Calculated properties

trigonal Ba2IrGa6 (P-3m1, #164); r²SCAN; reflectivity at 450 nm 48 %; reflectivity at 550 nm 57 %; reflectivity at 633 nm 60 %; reflectivity at 650 nm 61 %
cubic ScPdCuGa (F-43m, #216); r²SCAN; reflectivity at 450 nm 32 %; reflectivity at 550 nm 46 %; reflectivity at 633 nm 65 %; reflectivity at 650 nm 66 %
Mo3Cr (Cmmm); r²SCAN; reflectivity at 450 nm 58 %; reflectivity at 550 nm 58 %; reflectivity at 633 nm 61 %; reflectivity at 650 nm 61 %
monoclinic Ag3TeSe2 (C2/m, #12); r2SCAN+rVV10; reflectivity at 450 nm 32 %; reflectivity at 550 nm 29 %; reflectivity at 633 nm 30 %; reflectivity at 650 nm 30 %
orthorhombic PtAuZn2 (Cmmm, #65); r²SCAN; reflectivity at 450 nm 45 %; reflectivity at 550 nm 59 %; reflectivity at 633 nm 66 %; reflectivity at 650 nm 67 %
orthorhombic La2Cu3Ga (Fmmm, #69); r²SCAN; reflectivity at 450 nm 44 %; reflectivity at 550 nm 55 %; reflectivity at 633 nm 71 %; reflectivity at 650 nm 73 %
trigonal Y4Ag3Au2 (P-3m1, #164); r²SCAN; reflectivity at 450 nm 35 %; reflectivity at 550 nm 57 %; reflectivity at 633 nm 60 %; reflectivity at 650 nm 61 %
V4Ru3Ir (Pmmm); r²SCAN; reflectivity at 450 nm 59 %; reflectivity at 550 nm 57 %; reflectivity at 633 nm 58 %; reflectivity at 650 nm 58 %
hexagonal Cu3Au3Zn (P63/m, #176); r²SCAN; reflectivity at 450 nm 62 %; reflectivity at 550 nm 72 %; reflectivity at 633 nm 79 %; reflectivity at 650 nm 80 %
tetragonal La2PdZn4Al3 (P-4m2, #115); r²SCAN; reflectivity at 450 nm 53 %; reflectivity at 550 nm 58 %; reflectivity at 633 nm 60 %; reflectivity at 650 nm 60 %
hexagonal SrCuSb (P-6m2, #187); r2SCAN+rVV10; reflectivity at 450 nm 40 %; reflectivity at 550 nm 51 %; reflectivity at 633 nm 44 %; reflectivity at 650 nm 43 %
monoclinic MgCoZn12 (C2/m, #12); r²SCAN; reflectivity at 450 nm 72 %; reflectivity at 550 nm 68 %; reflectivity at 633 nm 67 %; reflectivity at 650 nm 66 %
tetragonal YRhIn5 (P4/mmm, #123); r²SCAN; reflectivity at 450 nm 60 %; reflectivity at 550 nm 58 %; reflectivity at 633 nm 59 %; reflectivity at 650 nm 60 %
hexagonal SrAuIn (P-62m, #189); r²SCAN; reflectivity at 450 nm 53 %; reflectivity at 550 nm 58 %; reflectivity at 633 nm 66 %; reflectivity at 650 nm 66 %
orthorhombic Ca2Au6In3 (Cmmm, #65); r²SCAN; reflectivity at 450 nm 70 %; reflectivity at 550 nm 75 %; reflectivity at 633 nm 76 %; reflectivity at 650 nm 77 %
trigonal Sr3Au4Zn2In2 (P-3m1, #164); r²SCAN; reflectivity at 450 nm 51 %; reflectivity at 550 nm 56 %; reflectivity at 633 nm 62 %; reflectivity at 650 nm 62 %